[RPBE] YGe3 [Cmcm], (010) face (remark: on the Y side of (010), next to Ge and Y): barrier to splitting gaseous N2 in RPBE = 1.52 eV, barrier to splitting adsorbed N2 in RPBE = 1.94 eV, transition-state energy for splitting N2 in RPBE = 1.519 eV, energy of N2's fragments side by side in RPBE = 0.56 eV
[r²SCAN] Mn4Al3 [C2/m], (100) face: surface energy = 1.44 J/m²